First-principles data

YBi3O4Se2 (Amm2, orthorhombic)
functional: DFT-HSE06
mean Y–neighbor distance (4 nearest neighbors): 2.274 Å